Formula  Symmetry  Case  Method  Theoretical electronic band gap [eV]
tetragonal NbPd$_2$V  P4/mmm, tetragonal  keeping the TaNbPd$_2$ lattice  optB88-vdW  0.0